Simulation summary

We ran r2SCAN+rVV10 on the reaction [C2H3O2]* + TiCl4 → Cl* + [C2H3O2]TiCl3 at a full inhibitor layer of acetic acid (bound by AcOH + OH* → C2H3O2* + H2O; 3.4 per nm²) on amorphous SiO2 film surface with an areal OH density of 4.1/nm² (1.45 nm² cell) (remark: not checked against measurements; an unconfirmed saddle; one patch of a glass that a learned potential made; the slab has a lower form) and found that its transition-state energy referenced to the reactants at infinite separation is 0.49 eV and its ΔE‡ (from the adsorbed state) is 1.33 eV.

When an orthorhombic (Pca2_1) Hf0.5Zr0.5O2(001) ferroelectric capacitor with Ti-terminated TiN(111) electrodes at zero bias (8 cation planes thick, ordered alloy, rock-salt TiN strained to fit the film, abrupt single-domain model, polarization counted from cubic fluorite, with 1/2 N added for each outermost cation at its top interface, polarized away from the top interface) is calculated with PBEsol on r2SCAN+rVV10 geometries (remark: the same calculation in HSE06 missed its lab check; the film became distorted at an interface), the n-type SBH (polarization away from the interface) is 0.97 eV, the electron barrier Φe at the interface with positive bound polarization charge is 0.40 eV, the p-type SBH (polarization away from the interface) is 3.03 eV and the hole SBH at the interface on the head side of the polarization vector is 3.61 eV.

We ran binary-encounter-Bethe (BEB) theory on Hartree-Fock orbitals with an ωB97M-V threshold on gaseous NF3 (name: nitrogen trifluoride) (remark: not checked against measurements) and found that its total ionization cross section at an incident electron energy of 200 eV is 4.19 Å², its total ionization cross section at an incident electron energy of 500 eV is 2.86 Å² and its total ionization cross section at an incident electron energy of 1000 eV is 1.85 Å².

When an unsupported (010) nanosheet comprising 12 cationic layers of orthorhombic Pca21-HfO2 (polar axis c, bare) is calculated with r2SCAN+rVV10 (remark: not checked against measurements), the polar displacement at the film center normalized to the bulk value (along the bulk polar direction) is 101 %, the mid-film cation–anion polar displacement (in-plane magnitude) is 0.290 Å and the magnitude of the out-of-plane cation–anion polar displacement at the film center is 0.000 Å.

We ran ωB97X-D3(BJ) on gaseous TiCl4(OMe2)⁻ (doublet, anion of: tetrachloro(dimethyl ether)titanium) and found that its widest Cl–Ti–O angle is 176 degrees.

When cleavage of chlorine from surface-bound SiClI2, with SiI2 and Cl both staying adsorbed, on tetragonal WSi2(112) terminated by silicon is calculated with optB88-vdW//rev-vdW-DF2 (remark: not checked against measurements; a pose with a barely broken bond is lower), the reaction energy E_rxn, non-interacting separate adsorbates is -0.43 eV.

When the gas-phase reaction SiMe3(OSiH3) → SiMe2(OSiH3) + Me is calculated with a collision-limit estimate on r2SCAN-D4//PBE0-D3(BJ) (remark: not checked against measurements), the maximum possible log10 k∞ at 200 °C, k∞ in s⁻¹ is -21.2, the maximum possible log10 k∞ at 300 °C, k∞ in s⁻¹ is -14.2 and the maximum possible log10 k∞ at 400 °C, k∞ in s⁻¹ is -9.3.

When cleavage of Al(C2H5)3I* into Al(C2H5)2I* and C2H5* on γ-TiAl(110) terminated by Al is calculated with r2SCAN+rVV10//rev-vdW-DF2 (remark: the same calculation in rev-vdW-DF2 missed its lab check; the slab's lower magnetic state isn't used), the forward barrier Ea,fwd, referenced to the adsorbed reactant is 0.59 eV.

We ran r2SCAN+rVV10 on the reaction Si-OH + HCl → Si-Cl + H2O of one molecule with one Si-OH bond in amorphous SiO2 with one OH group per six Si atoms (Si36O75H6 model) (at one 1.62 Å bond picked as typical, with the attacked Si bonded to 4 O, and the leaving O to 1 H and 1 Si at an angle of 114° to the bond) (remark: this method missed its lab check on reaction energies; the glass is a bond-switching model) and found that its ΔG_rxn (25 °C, gas-phase byproduct, each gas at 1 bar) is 0.35 eV, its ΔG_rxn (400 °C, gas-phase byproduct, each gas at 1 bar) is 0.32 eV and its ΔG_rxn (900 °C, gas-phase byproduct, each gas at 1 bar) is 0.29 eV.

We ran rev-vdW-DF2 on the decomposition of adsorbed SiHOC(CF3)(CHC(CF3)(O)) to adsorbed hfac and SiH on Cu(111) (hfac: hexafluoroacetylacetonate) and found that its r(O···Si) of the scissile bond in the transition structure is 2.65 Å, its absolute value of the transition-state imaginary frequency, frozen slab is 30 cm^-1, its net Bader charge on the adsorbate in the activated complex is -0.40 e and its zero-point energy contribution to the forward activation barrier is 0.01 eV.

We ran r2SCAN on bcc Mo(211) under a thin melt-quenched Ta layer (layer of 25 atoms per nm², mean of 2 samples, 146 Å² surface cell) (remark: not checked against measurements; a learned potential made the layer; so thin a layer can crystallize, which makes the result depend on the cell) and found that its fraction of reflected electrons with conserved in-plane wavevector is 0.43 and its interband reflection probability of electrons is 0.38.

We ran HISS on molybdenum on a lattice site (MoC) in cubic diamond (C) (net spin 0 μB at charge +2 and 1 μB at charge +1) (remark: the carrier changes its orbital on the way; such barriers missed their lab check, and real ones can be far lower) and found that its classical hole capture barrier at charge +1 from the configuration coordinate diagram is 0.29 eV and its hole capture barrier from Marcus theory (initial charge state +1) is 0.12 eV.

We ran r2SCAN+rVV10 on Si0.5Ge0.5(100)-(2×1), with one H on each dimer atom, after replacing 1.6 H per nm² by I (1.23 nm² cell) (remark: one random arrangement of the alloy) and found that its pre-modification mean Bader charge of surface Ge that becomes bonded to 1 added I is 0.19 e, its mean net atomic charge (Bader) after modification, surface Ge with 1 added I neighbours is 0.11 e, its mean length of the intact back bonds to Ge, Si before the modification (surface Ge bonded to 1 I of the added atoms) is 2.439 Å and its mean length of the intact back bonds to Ge, Si after the modification (surface Ge bonded to 1 I of the added atoms) is 2.443 Å.

When gaseous Hf(NH2)4 (name: tetraamidohafnium) is calculated with ωB97M-V//ωB97X-D3(BJ) (remark: not checked against measurements), the vertical IP is 9.04 eV and the adiabatic ionization potential is 8.31 eV.

When Ti2Cd (#139) (r2SCAN structure) is calculated with LAK + Boltzmann transport with a constant mean free path (remark: not checked against measurements), the transverse orbital magnetoresistance Δρ/ρ at Bλ = 100 T nm (averaged over three axes) is 1.6 %, the transverse orbital magnetoresistance Δρ/ρ at Bλ = 1000 T nm (averaged over three axes) is 54 %, the orbital Δρ∥/ρ0 averaged over three axes at Bℓ = 100 T·nm is 0.65 % and the orbital Δρ∥/ρ0 averaged over three axes at Bℓ = 1000 T·nm is 19 %.

We ran ωB97M-V//ωB97X-D3(BJ) on gaseous Co(EtCp)2 (name: bis(ethylcyclopentadienyl)cobalt) (remark: not checked against measurements) and found that its EA_vert is 0.23 eV, its adiabatic electron affinity (AEA) is 0.80 eV and its vertical photodetachment energy of the anion is 0.88 eV.

We ran scalar-relativistic LDA on a single gas-phase pair of neutral C and Pb atoms (lowest electronic state found, relative to the separate atoms) (remark: not checked against measurements; lacks spin-orbit coupling, which matters here) and found that its interaction energy at a separation of 1.4 Å is 5.112 eV, its interaction energy at a separation of 1.5 Å is 1.329 eV, its interaction energy at a separation of 1.6 Å is -0.965 eV, its interaction energy at a separation of 1.8 Å is -3.222 eV and its interaction energy at a separation of 2 Å is -4.013 eV.

When H-terminated Si(110) (one H per top Si atom) with 3.2 HF per nm² adsorbed (1.25 nm² cell) is calculated with r2SCAN+rVV10 (remark: a rebuilt layer, which a real surface needn't reach; from a provisional projection), the initial-state average ICOHP of the back bonds to Si left unbroken, for surface Si that gains 1 added H neighbors is -5.54 eV and the final-state average ICOHP of the unbroken back bonds to Si of surface Si atoms having 1 added H neighbours is -5.58 eV.

We ran PBEsol + Boltzmann transport with a constant relaxation time on BaPdAs2 (#63) (r2SCAN structure, axes c < a < b) (remark: the same calculation in r2SCAN missed its lab check on Hall coefficients for a constant mean free path; may not be converged; so anisotropic that a polycrystal's value can lie far from the mean) and found that its weak-field ordinary Hall coefficient at 295 K with the magnetic field along the a axis is -4.67 ×10⁻¹⁰ m³/C, its ordinary Hall effect (OHE) coefficient in a weak b-axis magnetic field at 295 K (negative for electrons) is 0.966 ×10⁻¹⁰ m³/C, its 295 K low-field ordinary Hall coefficient (B along c, electrons negative, holes positive) is 8.40 ×10⁻¹⁰ m³/C and its directionally averaged low-field Hall coefficient R0 at T = 295 K is 1.57 ×10⁻¹⁰ m³/C.

We ran ωB97M-V//r2SCAN+rVV10 on SiCl4 adsorbed on AlN(0001), with NH2 on three in four of the top Al atoms and NH3 on the rest (coverage 1.00 per nm², intact) (remark: not checked against measurements; the slab has an unscreened polarization field; at best metastable, as a reacted form is lower in r2SCAN+rVV10) and found that its electronic adsorption energy ΔE_ads, exothermic negative is -0.44 eV.

We ran r2SCAN+rVV10 on rev-vdW-DF2 geometries on an ordered monolayer of the phosphonic acid C11H23O3P (R-PO(OH)2 → RPO3H* + H*, R = undec-10-enyl, H* on a surface anion) on bare (0001) surface of α-Al2O3 (3.41 molecules per nm², 2 per cell) (remark: this kind of calculation missed its lab check; such changes were mostly too negative; protons moved, so the layer isn't quite the equation's product; includes a rearrangement of the surface) and found that its vacuum level shift ΔE_vac on coating, excluding band bending is 0.77 eV.

When Pca2₁ Hf0.5Zr0.5O2 with 3.12% La on cation sites and 1.56% F on anion sites (stress-free, one quasi-random Zr16Hf15LaO63F cell) is calculated with PBEsol (remark: not checked against measurements), the Hill-averaged bulk modulus is 208 GPa and the G_VRH is 103 GPa.

We ran r2SCAN on Ti at the Σ11 (332)[1-10] STGB in bcc Mo (one solute atom per 0.93 nm²) (remark: only its sign was checked against measurements) and found that its effect of solute on work of separation, per solute atom, Rice-Wang (positive = cohesion-enhancing, negative = embrittling), ground-state solute site on either fracture surface is -0.25 eV and its solute-induced change in work of separation, with the solute at its most stable site on either fracture surface is -0.04 J/m².

When a Zn atom (neighbours O at 1.92, 1.93, 2.01 and 2.02 Å; nearest metal Zn at 2.83 Å; 2.23 Å from the defect) at interstitial H (charge +1; as a hydroxyl; nearest metals Zn at 2.2 Å, Ga at 2.4 Å, Zn at 2.4 Å, In at 2.6 Å and In at 2.8 Å) in amorphous In-Ga-Zn oxide (In:Ga:Zn = 2:1:1) is calculated with r2SCAN (remark: not checked against measurements; a learned potential made the glass; without the cell's charged background, about 0.2 eV higher per unit of positive charge; with the core hole its sign may differ), the initial-state ΔBE(Zn 1s) vs. the Zn mean in the defect-free film is 0.15 eV and the defect-induced initial-state shift in the Zn 1s binding energy of the same atom is 0.51 eV.